Formula; System; Method; Remark; Result
OH-terminated α-cristobalite SiO2(101), 4.9 single SiOH/nm²; "reaction Hf-O-H* + Ti(OMe)4 → Hf-O-Ti(OMe)3* + MeOH (next cycle's ligand exchange; following O-H* + HfCl4 → O-HfCl3* + HCl and then O-HfCl3* + H2O → O-HfCl2(OH)* + HCl and then O-HfCl2(OH)* + H2O → O-HfCl(OH)2* + HCl and then O-HfCl(OH)2* + H2O → O-Hf(OH)3* + HCl; the grafted Hf is bonded to one O and one OH of the surface), cell cross-section 1.63 nm² parallel to the surface"; r²SCAN+rVV10; this method missed its lab check on barriers; "E_a (relative to the adsorbed state) 0.87 eV; E_TS − E(separated reactants) -1.32 eV; reverse activation energy from the adsorbed products 0.70 eV; overall reaction barrier, maximum energy rise from any state to a subsequent state, including product desorption 1.32 eV"
fluorine-terminated silicon (111) with one Si-F bond per top-layer atom; etch step (*Si)3SiF + H2O(g) → (*Si)2SiF(OH) + *SiH (H2O breaking the Si-Si back bond), computational cell spanning 1.15 nm² in the surface plane; RPBE//r²SCAN+rVV10; r2SCAN+rVV10 missed its lab check on barriers; "forward barrier from the adsorbed state 1.53 eV; energy of the transition state with respect to the infinitely separated reactants 1.80 eV; reverse barrier 1.43 eV; ΔE‡_overall (maximum of E_j − E_i with state j after state i) 1.80 eV"